Simulation summary

NbIrSi (niobium iridium silicide) [P21/m] by r2SCAN meta-GGA => plasma energy ħω_p 1.90 eV, root-mean-square Fermi velocity 2.22 ×10⁵ m/s, electrical resistivity times electron MFP 33.3 ×10⁻¹⁶ Ω m², plasma frequency along the direction where it is lowest 1.29 eV, largest principal plasma frequency 2.66 eV, ρλ product along the best axis 18.5 ×10⁻¹⁶ Ω m²
intermetallic Zr8Zn [I4/mmm] by r2SCAN meta-GGA => plasma energy ħω_p 2.68 eV, root-mean-square Fermi velocity 2.43 ×10⁵ m/s, electrical resistivity times electron MFP 17.9 ×10⁻¹⁶ Ω m², plasma frequency along the direction where it is lowest 2.64 eV, largest principal plasma frequency 2.71 eV, ρλ product along the best axis 17.3 ×10⁻¹⁶ Ω m²
intermetallic MgGa3Sn [Pmmn] by r2SCAN meta-GGA => plasma energy ħω_p 6.90 eV, root-mean-square Fermi velocity 10.2 ×10⁵ m/s, electrical resistivity times electron MFP 11.2 ×10⁻¹⁶ Ω m², plasma frequency along the direction where it is lowest 6.66 eV, largest principal plasma frequency 7.04 eV, ρλ product along the best axis 10.5 ×10⁻¹⁶ Ω m²
Sr3Al2TiO9 [P-3m1] by r2SCAN meta-GGA => plasma energy ħω_p 2.10 eV, root-mean-square Fermi velocity 2.26 ×10⁵ m/s, electrical resistivity times electron MFP 28.3 ×10⁻¹⁶ Ω m², plasma frequency along the direction where it is lowest 1.79 eV, largest principal plasma frequency 2.24 eV, ρλ product along the best axis 25.3 ×10⁻¹⁶ Ω m²
Y7Pt2Se2 (yttrium platinum selenide) [Imm2] by r2SCAN meta-GGA => plasma energy ħω_p 2.02 eV, root-mean-square Fermi velocity 2.33 ×10⁵ m/s, electrical resistivity times electron MFP 31.4 ×10⁻¹⁶ Ω m², plasma frequency along the direction where it is lowest 0.83 eV, largest principal plasma frequency 3.20 eV, ρλ product along the best axis 13.4 ×10⁻¹⁶ Ω m²
intermetallic Y2RhZn [P21/m] by r2SCAN meta-GGA => plasma energy ħω_p 3.51 eV, root-mean-square Fermi velocity 3.83 ×10⁵ m/s, electrical resistivity times electron MFP 16.3 ×10⁻¹⁶ Ω m², plasma frequency along the direction where it is lowest 2.59 eV, largest principal plasma frequency 4.08 eV, ρλ product along the best axis 13.0 ×10⁻¹⁶ Ω m²
intermetallic Ta2Nb3In [P4/mmm] by r2SCAN meta-GGA => plasma energy ħω_p 4.36 eV, root-mean-square Fermi velocity 4.14 ×10⁵ m/s, electrical resistivity times electron MFP 11.6 ×10⁻¹⁶ Ω m², plasma frequency along the direction where it is lowest 3.24 eV, largest principal plasma frequency 4.82 eV, ρλ product along the best axis 9.81 ×10⁻¹⁶ Ω m²
TaVPt6 [P4/mmm] by r2SCAN meta-GGA => plasma energy ħω_p 2.52 eV, root-mean-square Fermi velocity 3.53 ×10⁵ m/s, electrical resistivity times electron MFP 34.2 ×10⁻¹⁶ Ω m², plasma frequency along the direction where it is lowest 2.34 eV, largest principal plasma frequency 2.60 eV, ρλ product along the best axis 32.0 ×10⁻¹⁶ Ω m²
intermetallic MgGaAl6 [Amm2] by r2SCAN meta-GGA => plasma energy ħω_p 9.74 eV, root-mean-square Fermi velocity 13.4 ×10⁵ m/s, electrical resistivity times electron MFP 7.26 ×10⁻¹⁶ Ω m², plasma frequency along the direction where it is lowest 9.63 eV, largest principal plasma frequency 9.82 eV, ρλ product along the best axis 7.13 ×10⁻¹⁶ Ω m²
intermetallic Ca2Pd3Al9 [C2/c] by r2SCAN meta-GGA => plasma energy ħω_p 3.15 eV, root-mean-square Fermi velocity 6.29 ×10⁵ m/s, electrical resistivity times electron MFP 32.8 ×10⁻¹⁶ Ω m², plasma frequency along the direction where it is lowest 2.13 eV, largest principal plasma frequency 3.56 eV, ρλ product along the best axis 25.8 ×10⁻¹⁶ Ω m²
intermetallic Y3Cu5 [Cmcm] by r2SCAN meta-GGA => plasma energy ħω_p 3.20 eV, root-mean-square Fermi velocity 3.37 ×10⁵ m/s, electrical resistivity times electron MFP 18.0 ×10⁻¹⁶ Ω m², plasma frequency along the direction where it is lowest 2.29 eV, largest principal plasma frequency 4.04 eV, ρλ product along the best axis 12.5 ×10⁻¹⁶ Ω m²
Y3Sc5S8 (yttrium scandium sulfide) [R-3m] by r2SCAN meta-GGA => plasma energy ħω_p 5.94 eV, root-mean-square Fermi velocity 7.17 ×10⁵ m/s, electrical resistivity times electron MFP 10.5 ×10⁻¹⁶ Ω m², plasma frequency along the direction where it is lowest 5.91 eV, largest principal plasma frequency 6.00 eV, ρλ product along the best axis 10.3 ×10⁻¹⁶ Ω m²
Na3Pt9B5 (sodium platinum boride) [Cmcm] by r2SCAN meta-GGA => plasma energy ħω_p 2.60 eV, root-mean-square Fermi velocity 5.62 ×10⁵ m/s, electrical resistivity times electron MFP 45.7 ×10⁻¹⁶ Ω m², plasma frequency along the direction where it is lowest 1.94 eV, largest principal plasma frequency 3.45 eV, ρλ product along the best axis 31.3 ×10⁻¹⁶ Ω m²
intermetallic Ti4Co2Al5 [P2/m] by r2SCAN meta-GGA => plasma energy ħω_p 2.59 eV, root-mean-square Fermi velocity 3.31 ×10⁵ m/s, electrical resistivity times electron MFP 25.4 ×10⁻¹⁶ Ω m², plasma frequency along the direction where it is lowest 1.70 eV, largest principal plasma frequency 3.49 eV, ρλ product along the best axis 15.0 ×10⁻¹⁶ Ω m²
intermetallic MgPd2Sn [Fm-3m] by r2SCAN meta-GGA => plasma energy ħω_p 7.56 eV, root-mean-square Fermi velocity 10.5 ×10⁵ m/s, electrical resistivity times electron MFP 9.09 ×10⁻¹⁶ Ω m²
Ta2V3Ge (tantalum vanadium germanide) [P63/mmc] by r2SCAN meta-GGA => plasma energy ħω_p 3.14 eV, root-mean-square Fermi velocity 2.25 ×10⁵ m/s, electrical resistivity times electron MFP 12.4 ×10⁻¹⁶ Ω m², plasma frequency along the direction where it is lowest 2.84 eV, largest principal plasma frequency 3.66 eV, ρλ product along the best axis 9.39 ×10⁻¹⁶ Ω m²
intermetallic MgHfZnGa [Pmmm] by r2SCAN meta-GGA => plasma energy ħω_p 4.92 eV, root-mean-square Fermi velocity 7.27 ×10⁵ m/s, electrical resistivity times electron MFP 15.9 ×10⁻¹⁶ Ω m², plasma frequency along the direction where it is lowest 4.37 eV, largest principal plasma frequency 5.46 eV, ρλ product along the best axis 13.1 ×10⁻¹⁶ Ω m²
Ho2Fe2Si2C [C2/m] by r2SCAN meta-GGA => plasma energy ħω_p 1.56 eV, root-mean-square Fermi velocity 2.12 ×10⁵ m/s, electrical resistivity times electron MFP 47.5 ×10⁻¹⁶ Ω m², plasma frequency along the direction where it is lowest 1.26 eV, largest principal plasma frequency 1.75 eV, ρλ product along the best axis 37.4 ×10⁻¹⁶ Ω m²
LaFe2SiC [Cmcm] by r2SCAN meta-GGA => plasma energy ħω_p 2.17 eV, root-mean-square Fermi velocity 2.64 ×10⁵ m/s, electrical resistivity times electron MFP 29.4 ×10⁻¹⁶ Ω m², plasma frequency along the direction where it is lowest 1.75 eV, largest principal plasma frequency 2.42 eV, ρλ product along the best axis 24.2 ×10⁻¹⁶ Ω m²
Ti2SnP (titanium tin phosphide) [R3m] by r2SCAN meta-GGA => plasma energy ħω_p 3.74 eV, root-mean-square Fermi velocity 3.76 ×10⁵ m/s, electrical resistivity times electron MFP 15.5 ×10⁻¹⁶ Ω m², plasma frequency along the direction where it is lowest 2.84 eV, largest principal plasma frequency 4.12 eV, ρλ product along the best axis 12.6 ×10⁻¹⁶ Ω m²
Cu2Se3S [Pm] by r2SCAN meta-GGA => plasma energy ħω_p 4.62 eV, root-mean-square Fermi velocity 5.81 ×10⁵ m/s, electrical resistivity times electron MFP 13.8 ×10⁻¹⁶ Ω m², plasma frequency along the direction where it is lowest 4.01 eV, largest principal plasma frequency 5.12 eV, ρλ product along the best axis 11.5 ×10⁻¹⁶ Ω m²
ZrNiRhCu [Pmmm] by r2SCAN meta-GGA => plasma energy ħω_p 2.72 eV, root-mean-square Fermi velocity 4.19 ×10⁵ m/s, electrical resistivity times electron MFP 37.0 ×10⁻¹⁶ Ω m², plasma frequency along the direction where it is lowest 2.58 eV, largest principal plasma frequency 2.84 eV, ρλ product along the best axis 35.0 ×10⁻¹⁶ Ω m²
intermetallic Hf2NiRh [P21/m] by r2SCAN meta-GGA => plasma energy ħω_p 3.81 eV, root-mean-square Fermi velocity 3.94 ×10⁵ m/s, electrical resistivity times electron MFP 14.1 ×10⁻¹⁶ Ω m², plasma frequency along the direction where it is lowest 3.34 eV, largest principal plasma frequency 4.07 eV, ρλ product along the best axis 12.3 ×10⁻¹⁶ Ω m²
Ba2Co2As2N [P-1] by r2SCAN meta-GGA => plasma energy ħω_p 1.50 eV, root-mean-square Fermi velocity 2.33 ×10⁵ m/s, electrical resistivity times electron MFP 55.3 ×10⁻¹⁶ Ω m², plasma frequency along the direction where it is lowest 1.12 eV, largest principal plasma frequency 1.86 eV, ρλ product along the best axis 40.2 ×10⁻¹⁶ Ω m²